Compound; Symmetry; System; Method; Remark; Result
Ta2C; P-3m1; F trapped at a vacancy of Ta; PBEsol on rescaled r2SCAN geometries; not checked against measurements; "log₁₀ cv for 50% F trapping at 100 °C (cv in vacancies per host atom) -39.3; log₁₀ cv for 50% F trapping at 400 °C (cv in vacancies per host atom) -22.1; log₁₀ cv for 50% F trapping at 800 °C (cv in vacancies per host atom) -14.1"
SiH4(ads) on (Co,Si)-terminated CoSi(100) with PF3(ads) already present at 4.3 nm⁻²; -; in-plane cell area 1.17 nm²; r2SCAN+rVV10//rev-vdW-DF2; "the same calculation in rev-vdW-DF2 missed its lab check on clean surfaces; it may split as it lands; the slab's lower magnetic state isn't used"; ΔE_ads relative to the clean surface (positive = weaker adsorption) 0.10 eV
reaction AlH(CH3)2* → AlH(CH3)* + CH3* on Al/Ni-terminated NiAl(110) precovered with 3.0 (EtCp) per nm²; -; in-plane cell area 1.64 nm²; rev-vdW-DF2; "this method missed its lab check on clean surfaces' barriers; the saddle has no imaginary mode on a rigid slab"; forward barrier Ea,fwd, referenced to the adsorbed reactant 0.52 eV
interstitial H in the near-interface region of the Al2O3/Al0.25Ga0.75N(0001) system; -; 5.0 Å into the Al0.25Ga0.75N from interface 2, the N face, (000-1), of Al0.25Ga0.75N against Al2O3, bonded to 1 N at charge +1, bonded to 2 Al + 1 Ga at charge -1; HISS; "one site in one model; a metastable level in HSE06; the same calculation in HSE06 missed its lab check"; 0/-1 CTL relative to the Al0.25Ga0.75N VBM 2.28 eV
c-BN; -; Si–Si complex (SiB–SiB), charge +1, spin 1/2, about C2v symmetry, nucleus: N with 4 B at 1.57 to 1.59 Å, 2.98 Å from the atom with the most spin, mean of 2 alike; HSE06; -; "¹⁴N Fermi contact hyperfine constant 9.41 MHz; dipolar hyperfine coupling T of ¹⁴N (A∥ = A_iso + 2T) 0.21 MHz; CQ(¹⁴N) 0.32 MHz; quadrupolar asymmetry parameter ηQ 0.59; atomic spin population (Voronoi partitioning) 0.003 electrons; PAW-sphere s spin population of the atom 0.003 electrons"
extra Rh atom in OSG (SiCOH) with a CH3:Si ratio of 1:3; -; total charge +1, EF halfway between the band edges, sample mean over cells with the metal at each cell's lowest-energy site; PBEsol on r2SCAN geometries; "not checked against measurements; the glass is a bond-switching model"; "E_sol vs. bulk Rh 4.80 eV; formation energy with μ_Rh set to the energy of an isolated Rh atom -1.88 eV"
Al(111) clean surface; -; reaction ZnEt2 → ZnEt* + Et* (dissociative adsorption), A = 1.10 nm² per surface cell; RPBE//r2SCAN+rVV10; not checked against measurements; "reactant adsorption energy (negative if bound) 0.33 eV; reaction energy relative to the separated reactants -0.16 eV"
α-In2Se3-type single layer of GaInSe2Te whose five atomic planes run Se, Ga, Te, In, Se from the bottom up; -; relaxed from a polar start, tetrahedral metal below and octahedral metal above; PBEsol; "not checked against measurements; rough, as the gap is nearly or fully closed"; "valence band maximum with respect to the top-surface vacuum level -5.300 eV; CBM vs. vacuum (top surface) -5.334 eV"
amorphous In-Ga-Zn oxide (In:Ga:Zn = 5:1:6); -; "O atom (of a hydroxyl; neighbours Zn at 2.06 Å (which has 4 O), Zn at 2.31 Å (5 O), In at 2.42 Å (6 O); H at 0.971 Å; 0.97 Å from the defect) at an O vacancy holding two H (charge +2; as one H on metal and a hydroxyl; the missing O was bonded to 4 Zn; nearest metals Zn at 1.9 Å, Zn at 1.9 Å, Zn at 2.0 Å, Zn at 2.0 Å and Ga at 3.6 Å)"; HSE06 on r2SCAN geometries; "such values missed their lab check; a learned potential made the glass"; "¹⁷O C_Q -6.26 MHz; ηQ 0.48"
amorphous Ga-Zn oxide (Ga:Zn = 5:1); -; "O atom (bonded to 2 Ga; 3.60 Å from the defect) at an O vacancy (charge +2; the missing O was bonded to 2 Ga and 2 Zn; nearest metals Ga at 2.2 Å, Ga at 2.4 Å, Zn at 2.5 Å, Zn at 2.8 Å and Ga at 3.4 Å)"; LAK on r2SCAN geometries; "such values missed their lab check; a learned potential made the glass"; ¹⁷O C_Q 4.95 MHz
Cu3Al; Pmmn; free-standing [010] nanowire (d = 0.77 nm), 20-atom periodic unit of composition Al5Cu15, a shorter than b; r²SCAN; -; "proportion of bulk bonds up to 3.08 Å long missing from the unrelaxed as-cut structure 30 %; share of atoms with fewer nearest neighbours than in the bulk (ideal cut) 80 %"
CaMgSi2O6 glass; -; one Ar atom; transition-state theory on r2SCAN on r2SCAN+rVV10 geometries; "not checked against measurements; a learned potential made the glass; uncertain by an order of magnitude or more; a real film may be far more permeable; in some cells a lower path may be missing, or the top is approximate, as no saddle converged"; "common logarithm of the infinite-dilution permeability in mol m⁻¹ s⁻¹ Pa⁻¹ at T = 25 °C (median of 5 supercells) -59.7; common logarithm of the infinite-dilution permeability in mol m⁻¹ s⁻¹ Pa⁻¹ at T = 200 °C (median of 5 supercells) -42.9; common logarithm of the infinite-dilution permeability in mol m⁻¹ s⁻¹ Pa⁻¹ at T = 400 °C (median of 5 supercells) -34.4; common logarithm of the infinite-dilution permeability in mol m⁻¹ s⁻¹ Pa⁻¹ at T = 900 °C (median of 5 supercells) -25.8"
SiCl4/NiSi2(111) (Si termination, CH2CHCH2 precoverage 5.2 nm⁻²); -; in-plane cell area 1.15 nm²; r2SCAN+rVV10//rev-vdW-DF2; "the same calculation in rev-vdW-DF2 missed its lab check on clean surfaces; the surface itself rearranges; the layer has a lower arrangement that the search missed; the search may have missed a lower arrangement of the layer"; "adsorption energy (negative values indicate binding) -0.60 eV; ΔE_ads relative to the clean surface (positive = weaker adsorption) -0.17 eV"
outward hopping of P atoms at the CoSi2(110) surface with Co/Si termination; -; 1.2 P nm⁻², initial state: lowest-energy site 2.15–4.3 Å deep, final state: lowest-energy site ≤ 2.15 Å deep; BEEF-vdW on rescaled rev-vdW-DF2 geometries; "not checked against measurements; the saddle leads to a state with a displaced host atom; not the effective barrier, as the route passes a lower minimum that would trap the atom"; ETS − EIS without zero-point energy 0.18 eV
rutile TiO2; P42/mnm; Pt on Ti's site, net spin 0 μB at charge 0 and 1 μB at charge -1; DD-r2SCAN; "depends on the cell's size; the host also self-traps holes; such values missed their lab check"; emission FWHM at 0 K for hole capture in charge state -1 0.50 eV
HfZrO4; Pc; Si on Hf's site next to W on Hf's site, polar orthorhombic phase, Hf and Zr in alternate (001) planes, charge +1, spin 1/2, about C1 symmetry, nucleus: O with 1 W at 2.08 Å and 2 Zr at 2.11 to 2.17 Å, 2.08 Å from the atom with the most spin; r2SCAN on HSE06 geometries; in a test radical the isotropic part was over 25% off the all-electron value; "Fermi contact hyperfine coupling a_iso of ¹⁷O -5.19 MHz; anisotropic ¹⁷O hyperfine coupling constant b (A∥ = a + 2b) -5.46 MHz"
non-crystalline In-Ga oxide of metal composition In:Ga = 1:5; -; "O atom (bonded to 3 Ga; 2.55 Å from the defect) at an O vacancy holding one H (charge +1; as H on metal; the missing O was bonded to 3 Ga; nearest metals Ga at 2.0 Å, Ga at 2.1 Å, Ga at 2.2 Å, In at 3.5 Å and In at 3.7 Å)"; LAK on r2SCAN geometries; "such values missed their lab check; a learned potential made the glass"; ¹⁷O C_Q 4.38 MHz
(0001) face of beta-Si3N4 carrying 6.0 NH2 sites and 6.0 NH sites per nm²; -; "band of the Si-C stretch of CH3 bonded to Si (mixed with the symmetric Si-N stretch of NH bonded to two Si; one mode per cell) at the reacting site after the step N-H* + SiMe3Cl → N-SiMe3* + HCl, in-plane cell area of 1.5 nm²"; r2SCAN+rVV10; the product may have lower forms; "average length of the bonds undergoing the stretching vibration 1.872 angstrom; longitudinal Cartesian force constant between the bonded atoms 14.4 eV/Å²"
hydroxylated wurtzite ZnO(0001) (5.6 bridging OH/nm²); -; "surface O atom (bonded to 2 H and Zn; donating an H bond to Cl, donating 2 H bonds to O; 0.6 Å above the adsorbate-free surface's top heavy atom) beside reacted Cl2 (split into Cl (on Zn) and Cl (on O and Zn)), coverage 0.92 × 10¹⁴ cm⁻²"; r2SCAN ΔSCF on r2SCAN+rVV10 geometries; "its lab check passed, but had no case like this; the slab has an unscreened polarization field; other products may be lower"; screening component of the substrate-referenced oxygen 1s binding-energy shift 1.73 eV
transition state of the gas-phase protolysis SiF2(CH3)(N(CH3)2) + HF → SiF3N(CH3)2 + CH4; -; via the spin-singlet route; ωB97X-D3(BJ); -; "imaginary-mode wavenumber (magnitude) 926 1/cm; Si–H bond length (additional bond between the reactants) 1.81 angstrom; order of the additional silicon-hydrogen bond between the two reacting species from Mayer analysis 0.14; net Hirshfeld charge on the first reactant moiety 0.04 e"
Re; P63/mmc; free-standing [2-1-10] nanowire (d = 0.45 nm), 3 atoms in one repeat length; r²SCAN; "magnetic here, unlike the bulk, perhaps spuriously; functionals differ widely on its moments; another spin state competes"; "maximum atomic magnetic moment 0.28 μB; minimum atomic magnetic moment m_min (negative when opposite to the largest moment) 0.04 μB; summed site magnetic moments Σm_i per 3-atom cell 0.36 μB"
corundum (Al2O3); -; Mg–C complex (MgAl–CAl), charge -1, spin 1/2, about C1 symmetry, nucleus: Al with 6 O at 1.82 to 2.12 Å, 3.18 Å from the atom with the most spin; HSE06; the isotropic part lacks core polarization; "isotropic ²⁷Al HFCC 21.4 MHz; axial part b of the aluminum-27 hyperfine interaction (A∥ = A_iso + 2b) 1.92 MHz"
single Co adatom on Ta(110) with 0.25 ML Au substituted into the top layer; -; -; r2SCAN+rVV10; "not checked against measurements; the added element's arrangement is assumed"; "lowest-barrier direction's hop activation energy 0.846 eV; energy barrier for the exchange mechanism with a surface atom 0.933 eV"
8-formula-unit CaTiO3 perovskite supercell with 1 Ba substituted for Ca and 1 Hf for Ti; -; SQS, no configurational averaging, zero stress, space group: P1; DD-PBE0 on r2SCAN+rVV10 geometries; not checked against measurements; computed energy band gap 4.1 eV